Calculated properties

Within rev-vdW-DF2, the CH₂NH* → CH₂N* + H* step on the Al-terminated γ-TiAl(110) slab (remark: this method missed its lab check) is found to have an activation barrier from the adsorbed reactant of 0.49 eV and an energy of the transition state relative to the gas-phase reactant of -1.15 eV.
A Ga atom (bonded to 4 O at 1.84 to 1.90 Å) (the lower in coupling of 2 such) in amorphous InGaZnO4 (defect-free, quenched sample 3) was studied in r²SCAN with semicore states (remark: such values missed their lab check; a learned potential made the glass; the sign means little, as η is near 1), where its quadrupole coupling C_Q of ⁷¹Ga equals -6.9 MHz.
Within harmonic transition-state theory on r²SCAN+rVV10//rev-vdW-DF2, the dissociation of adsorbed CH₃CHCH into adsorbed CH₃CCH and H on Mo/Si-terminated tetragonal MoSi₂(110) (remark: the same calculation in rev-vdW-DF2 missed its lab check on barriers) is found to have a log10 of the forward rate constant in s⁻¹ (200 °C) of 11.6, a log10 of the forward rate constant in s⁻¹ (300 °C) of 11.8, a log10 of the forward rate constant in s⁻¹ (400 °C) of 11.9 and a log10 of the backward rate constant in s⁻¹ (300 °C, per site at unit coverages) of 6.5.
B in an interstitial position (Bᵢ) in β-silicon nitride [P6₃/m] was studied in DFT (r2SCAN) (remark: the spin is unsure; a lower state may be missing; the guest may have taken a host atom's site), where its unpaired electrons (charge +1) equals 0.0, its unpaired electrons (charge 0) equals 1 and its local moment on the B atom (charge 0, in its PAW sphere) equals 0.00 μB.
A Zn atom (bonded to 4 O; 2.39 Å from the defect) at interstitial H (charge -1; as a hydroxyl; nearest metals Zn at 2.3 Å, Zn at 2.3 Å, Zn at 2.4 Å, Zn at 2.5 Å and Zn at 2.7 Å) in amorphous indium-zinc oxide (1:3 In:Zn) was studied in DFT (r2SCAN) (remark: not checked against measurements; a learned potential made the glass; it may ionize in a larger cell; metals trap two of the electrons, and in HSE06 such forms are almost never as stable as charge +1; includes a lasting rearrangement of the glass; without the cell's charged background, about 0.2 eV higher per unit of positive charge; with the core hole its sign may differ), where its initial-state Zn 1s binding-energy shift (relative to its element's mean in the defect-free film) equals -0.56 eV and its initial-state Zn 1s binding-energy shift (relative to the same atom without the defect) equals -0.20 eV.
The band of the Si-H stretch of SiH2 bonded to Cl and Si (2 modes per cell) at the reacting site before the step SiH2Cl* → SiH* + HCl(g) (at two bonded surface atoms (Si-SiH2Cl and Si-H)) on (110)-oriented silicon with hydrogen surface termination outside the reaction site (A_cell = 1.3 nm²) was studied in rev-vdW-DF2 (remark: not checked against measurements), where its infrared intensity (per cell, field normal to the surface) equals 4.0 km/mol.
Within optB88-vdW//rev-vdW-DF2, the reaction Ir(MeCp)(cod)* → Ir(cyclo[CCH2CH2CHCHCH2CH2CH])(MeCp)* + H* on Ir(111) precovered with 1.2 (MeCp) per nm² (1.61 nm² cell, cod: 1,5-cyclooctadiene) (remark: the same calculation in rev-vdW-DF2 missed its lab check on clean surfaces' barriers; the barrier may be too high, as the path starts above the reactants' lowest state) is found to have an activation barrier from the adsorbed reactant of 1.08 eV.
Within r²SCAN+rVV10 on rescaled rev-vdW-DF2 geometries, Sn-doped W(100) (one substitutional dopant, site 3.1 Å below the surface) (remark: the same calculation in rev-vdW-DF2 missed its lab check on pure metals) is found to have a substitution energy (Sn taken from solid α-Sn, W returned to solid W) of 1.68 eV and a segregation energy (from the like site 4.6 Å deep, negative if this site is favored) of -0.44 eV.
the gas-phase reaction MoH2Cp2 + SiH3OSiOSiH3 → MoH(SiH(OSiH3)2)Cp2 (second reactant: a molecular model of a twofold Si, which is a silylene; surface modeled: silica) was studied in PW6B95-D3(BJ)//ωB97X-D3(BJ) (remark: not checked against measurements), where its reaction enthalpy at 298 K equals -199.6 kJ/mol.
An O atom (of a hydroxyl; neighbours Ga at 1.85 Å (which has 4 O), Zn at 2.12 Å (5 O); H at 0.968 Å; 0.97 Å from the defect) at interstitial H (charge +1; as a hydroxyl; nearest metals Ga at 2.4 Å, Zn at 2.5 Å, Zn at 2.8 Å, Zn at 2.9 Å and Zn at 2.9 Å) in a-In–Ga–Zn–O with cation ratio In:Ga:Zn = 1:3:2 (broadening of 1 eV, energy axis shifted so the ZnO peak matches experiment) was studied in r²SCAN with a full core hole (remark: not checked against measurements; a learned potential made the glass), where its peak cross-section of the O K-edge absorption (1st of 2 peaks) equals 1.54 Mb and its peak cross-section of the O K-edge absorption (2nd of 2 peaks) equals 0.61 Mb.
A Zr atom (in Cl3Zr; bonded to 3 Cl, and to 2 O of the surface) of the adsorbed product of the step O-H* + ZrCl4 → O-ZrCl3* + HCl on (0001) face of wurtzite-structure ZnO after hydroxylation, carrying 5.6 OH bridges per nm² (coverage = 0.92/nm2) was studied in r²SCAN on r²SCAN+rVV10 geometries (remark: the slab has an unscreened polarization field; the product may have lower forms; less sure, as electrons probably drifted into a level that the hole pulls down), where its Bader charge of Zr (with the core hole, counting its charge) equals 2.44 e and its adsorbate's gain of Bader electrons with the core hole (which overstates the charge transfer) equals 0.56.
Within harmonic transition-state theory on RPBE//rev-vdW-DF2, the reaction NiCp2* + H* → Ni(Cp)* + CpH* on Si-terminated NiSi2(111) (remark: the path may rise further; only an estimate, as no saddle converged) is found to have a log10 of the forward rate constant in s⁻¹ (200 °C, per site at unit coverages) of 7.0, a log10 of the forward rate constant in s⁻¹ (300 °C, per site at unit coverages) of 8.1, a log10 of the forward rate constant in s⁻¹ (400 °C, per site at unit coverages) of 8.9 and a log10 of the backward rate constant in s⁻¹ (300 °C, per site at unit coverages) of -4.4.